Computed values

Q: What does DFT-r2SCAN give for AsCl2F (space group Pnma)?
A: The mean atomic volume is 26.3 Å³/atom.

Task: estimate the r²SCAN+rVV10 result for CuPtSbS3 (space group P212121).
Answer: mean atomic volume 19.3 Å³/atom